Simulation summary

Compound & Space group & System & Method & Remark & Result \\
\hline
ordered Mg0.5Zn0.5O & No. 26 & gold at an interstitial site, alloy with an ordered atomic arrangement & HSE06 & a lower state may be missing; a charge may not be stable; this method missed its lab check on levels & ZPL energy for electron capture by the +2 charge state 3.57 eV; lattice relaxation energy for electron capture by the +2 charge state 1.05 eV; luminescence peak if a centre of charge +2 captures an electron radiatively 2.52 eV; free-to-bound emission linewidth at 300 K (electron capture in charge state +2) 0.61 eV \\
ordered Hf0.5Zr0.5O2 & No. 7 & fluorine–titanium defect pair (F_O–Ti_Hf), polar orthorhombic phase, Hf and Zr in alternate (001) planes, charge 0, spin 1/2, on the O site with 2 Hf and 1 Zr at a mean 2.11 Å, about C1 symmetry, nucleus: Ti with 6 O at 2.02 to 2.43 Å and 1 F at 2.15 Å, part of the defect and with the most spin & HSE06 & not checked against measurements & ⁴⁷Ti QCC 49.4 MHz; asymmetry of the EFG tensor 0.38 \\
wurtzite-structure CdS (P6₃mc) with an Br concentration of 1.2×10²¹ cm⁻³, i.e. 6.25% of the S replaced & - & periodic dopant array, charge state q = 0, cell fixed to the undoped r2SCAN+rVV10 lattice, no SOC & TASK on r²SCAN geometries & not checked against measurements & number of free electrons donated by each dopant atom 1 \\
GeS2 (amorphous) & - & reaction Ge-S + HCl → Ge-Cl + H-S of one molecule with one Ge-S bond, in the final state of the reaction at Ge in 4-fold S coordination, cleaving a typical 2.27 Å bond to S that linked 2 Ge at an angle of 82° & r²SCAN+rVV10 & a learned potential made the glass & partial charge of the attacked germanium from Bader analysis 1.48 e; Bader charge on the leaving S atom -0.30 e; partial charge (Bader) on the molecule's Cl -0.55 e; QTAIM charge of the transferred H atom -0.01 e \\
(0001) face of beta-Si3N4 carrying 6.0 OH sites and 6.0 NH sites per nm² & - & band of the bend of OH bonded to Si (3 modes per cell) at the reacting site after the step O-H* + Hf(NMe2)4 → O-Hf(NMe2)3* + HNMe2, cell area 1.5 nm² & PBEsol & such values missed their lab check in r2SCAN+rVV10; the product may have lower forms & intensity-weighted band center in the harmonic approximation 1077 1/cm \\
amorphous In-Ga-Zn-O (In:Ga:Zn = 2:1:3) & - & Ga atom (bonded to 4 O; 2.68 Å from the defect) at an O vacancy holding two H (charge +2; as one H on metal and a hydroxyl; the missing O was bonded to 1 Ga and 3 Zn; nearest metals Zn at 1.9 Å, Zn at 2.0 Å, Zn at 2.3 Å, Ga at 3.1 Å and Zn at 3.4 Å) & r2SCAN & not checked against measurements; a learned potential made the glass; without the cell's charged background, about 0.2 eV higher per unit of positive charge; with the core hole its sign may differ & initial-state chemical shift of the Ga 1s binding energy from its mean in the defect-free film -0.21 eV; initial-state Ga 1s core-level binding energy shift relative to the same atom in the defect-free structure -0.01 eV \\
Nb substituting for Al at the Σ5 (310)[001] symmetric tilt grain boundary in RhAl with the CsCl structure & - & one solute per 0.84 nm² of boundary area & RPBE & not checked against measurements & Rice-Wang ΔW_sep per solute, no solute migration to a better surface site after cleavage (< 0 embrittling) 0.40 eV \\
amorphous In-Ga-Zn oxide (In:Ga:Zn = 1:4:1) & - & O atom (of a hydroxyl; neighbours Ga at 1.93 Å (which has 5 O), In at 2.30 Å (6 O); H at 0.967 Å; 0.97 Å from the defect) at interstitial H (charge +1; as a hydroxyl; nearest metals Ga at 2.4 Å, In at 2.8 Å, Ga at 2.8 Å, Ga at 3.0 Å and In at 3.1 Å) & r2SCAN & not checked against measurements; a learned potential made the glass; without the cell's charged background, about 0.2 eV higher per unit of positive charge; with the core hole its sign may differ & initial-state chemical shift of the O 1s binding energy from its mean in the defect-free film 0.69 eV; initial-state O 1s core-level binding energy shift relative to the same atom in the defect-free structure 1.22 eV \\
TiAl & P4/mmm & L10 structure, in compression along [100], other stresses relaxed & r2SCAN & run without spin, though a magnetic state lies lower at the highest stress & shortest Ti–Al bond length at peak stress among bonds present in the unstrained crystal 2.77 angstrom; max. Ti-Al interatomic distance at max. stress (zero-strain neighbor list) 3.02 angstrom; d_min(Ti–Ti) at peak stress (neighbor pairs of the unstrained lattice) 2.71 angstrom; d_max(Ti–Ti) at peak stress over the neighbour pairs of the undeformed lattice 2.71 angstrom; d_min(Al–Al) at peak stress (neighbor pairs of the unstrained lattice) 2.71 angstrom; d_max(Al–Al) at peak stress over the neighbour pairs of the undeformed lattice 2.71 angstrom \\
otherwise H-covered Si(110) & - & gain peak (mostly the Si-H stretch of SiH bonded to three Si) in the infrared difference spectrum (after less before, reacting groups only, field normal to the surface, 20 cm-1 line width) of the step BCl3(g) → BCl2* + Cl* (at two bonded surface atoms (bare Si and bare Si)), 1.3 nm² cell & r²SCAN+rVV10 & not checked against measurements; the product may have lower forms & increase in infrared intensity per cell (equivalent single line of the same height) 14 km/mol \\
an extra C atom in amorphous W64B20N16 & - & in one cell, at the highest saddle of the easiest endless path, with nearby atoms B 1.57, B 1.66, W 2.07, W 2.09, W 2.18 Å away, without zero-point energy & r2SCAN & not checked against measurements; a cell of the glass isn't fully settled; the settled glass's own saddles weren't calculated, which makes the barrier unsure; an unconverged hop may be higher; for H in metallic glasses such barriers are mostly above the measured ones; a learned potential made the glass & apparent activation energy of permeation per atom, diamond reference 2.17 eV; activation energy of the diffusion coefficient 2.44 eV \\
alpha-quartz SiO2 & - & substitutional lead impurity at the silicon site, charge -1, spin 1/2, about C1 symmetry, nucleus: O with 1 Si at 1.57 Å and 1 Pb at 2.11 Å, 2.11 Å from the atom with the most spin & r²SCAN on HSE06 geometries & - & ¹⁷O NQCC -4.33 MHz; Voronoi spin population of the atom 0.061 electrons \\